Task: estimate the HSE06 result for YCo3B2 in P6/mmm, hexagonal (5 GPa) (remark: without LO-TO splitting).
Answer: highest-frequency Γ mode without LO–TO splitting 614 cm⁻¹

Q: What does HSE06 give for epsilon-tantalum nitride in P-62m, hexagonal (+1.6% biaxial (0001) strain at constant perpendicular cell length) (remark: without LO-TO splitting)?
A: The highest-frequency Γ mode without LO–TO splitting is 667 cm⁻¹.

Q: What does PET-OMAD-S (machine-learned potential) give for CdMg2STe2 in C222, orthorhombic (remark: without LO-TO splitting)?
A: The highest-frequency Γ mode without LO–TO splitting is 301 cm⁻¹.

Q: What does PBEsol give for Hf2N2Se in P63/mmc, hexagonal (-0.75% equibiaxial strain in (0001)) (remark: without LO-TO splitting)?
A: The highest-frequency Γ mode without LO–TO splitting is 619 cm⁻¹.

Task: estimate the r²SCAN result for orthorhombic LaScO3 in Pnma (+2.4% uniaxial strain along [010]) (remark: without LO-TO splitting).
Answer: highest-frequency Γ mode without LO–TO splitting 664 cm⁻¹

Q: What does PBEsol give for TiCu3 in Fm-3m (on the lattice of VCu3) (remark: without LO-TO splitting)?
A: The highest-frequency Γ mode without LO–TO splitting is 300 cm⁻¹.

Task: estimate the HSE06 result for ScSi2 (scandium disilicide) in P21/m, monoclinic (lattice fixed to that of TiSi2) (remark: without LO-TO splitting).
Answer: highest-frequency Γ mode without LO–TO splitting 508 cm⁻¹

Q: What does r²SCAN give for SrNiSi in P4/nmm (remark: without LO-TO splitting)?
A: The highest-frequency Γ mode without LO–TO splitting is 359 cm⁻¹.

Q: What does SevenNet-0 (machine-learned potential) give for SrNi2B2N in I4/mmm, tetragonal (remark: without LO-TO splitting)?
A: The highest-frequency Γ mode without LO–TO splitting is 842 cm⁻¹.

Q: What does HSE06 give for W2CuRh in Pmm2, orthorhombic (remark: without LO-TO splitting)?
A: The highest-frequency Γ mode without LO–TO splitting is 241 cm⁻¹.

Q: What does r²SCAN give for In3Ga3Al2Sb8 in R3m, rhombohedral (remark: without LO-TO splitting)?
A: The highest-frequency Γ mode without LO–TO splitting is 320 cm⁻¹.

Task: estimate the SevenNet-l3i5 (machine-learned potential) result for BaNb2O6 (barium metaniobate) in C2/m, monoclinic (under uniaxial strain of -1.6% in the [001] direction) (remark: without LO-TO splitting).
Answer: highest-frequency Γ mode without LO–TO splitting 824 cm⁻¹

Task: estimate the r²SCAN+rVV10 result for HfMoSe2Te2 in P3m1, trigonal (remark: without LO-TO splitting).
Answer: highest-frequency Γ mode without LO–TO splitting 256 cm⁻¹

Q: What does GAM give for VWRhPt in Pmmm, orthorhombic (remark: without LO-TO splitting)?
A: The highest-frequency Γ mode without LO–TO splitting is 271 cm⁻¹.

Task: estimate the r²SCAN result for MgYCu2 in Fm-3m (remark: without LO-TO splitting).
Answer: highest-frequency Γ mode without LO–TO splitting 238 cm⁻¹

Task: estimate the r²SCAN result for In5Al2As4P3 in R3m, rhombohedral (+6.75% shear deformation between [1-100] and [0001]) (remark: without LO-TO splitting).
Answer: highest-frequency Γ mode without LO–TO splitting 434 cm⁻¹

Task: estimate the r²SCAN result for In2Al2PSb3 in P3m1, trigonal (lattice fixed to that of In2Ga2PSb3) (remark: without LO-TO splitting).
Answer: highest-frequency Γ mode without LO–TO splitting 413 cm⁻¹

Task: estimate the r²SCAN result for Cd3PCl3 in Pm, monoclinic (remark: without LO-TO splitting).
Answer: highest-frequency Γ mode without LO–TO splitting 358 cm⁻¹

Q: What does r²SCAN+rVV10 give for WMo2Se2Te4 in P-6m2, hexagonal (-3% equibiaxial strain in (0001)) (remark: without LO-TO splitting)?
A: The highest-frequency Γ mode without LO–TO splitting is 304 cm⁻¹.

Task: estimate the PET-OMat-S (machine-learned potential) result for LaOsSi3 in I4mm, tetragonal (-3% equibiaxial strain in (001)) (remark: without LO-TO splitting).
Answer: highest-frequency Γ mode without LO–TO splitting 409 cm⁻¹

Task: estimate the HSE06 result for Mn2RhIn in F-43m, cubic (remark: not the ground state; without LO-TO splitting).
Answer: highest-frequency Γ mode without LO–TO splitting 228 cm⁻¹

Task: estimate the PBEsol result for K2SnF6 (potassium hexafluorostannate) in P-31m, trigonal (remark: without LO-TO splitting).
Answer: highest-frequency Γ mode without LO–TO splitting 546 cm⁻¹

Q: What does MACE-MPA-0 (machine-learned potential) give for TiAlSe in P4/nmm, tetragonal (lattice fixed to that of ZrAlSe) (remark: without LO-TO splitting)?
A: The highest-frequency Γ mode without LO–TO splitting is 359 cm⁻¹.

Task: estimate the MACE-MPA-0 (machine-learned potential) result for Ti4GaN2S in P-6m2, hexagonal (remark: without LO-TO splitting).
Answer: highest-frequency Γ mode without LO–TO splitting 466 cm⁻¹